DFT results

| formula | theory | distance to the nearest Pt atom (at its lowest site) [Å] | height above the clean surface's outermost atom (at its lowest site) [Å] | Bader charge (at its lowest site) [e] | magnitude of its Hirshfeld spin moment (at its lowest site) [μB] |
|---|---|---|---|---|---|
| one adsorbed Ni atom on an Pt(100) substrate | r2SCAN+rVV10 | 2.45 | 1.48 | 0.50 | 1.32 |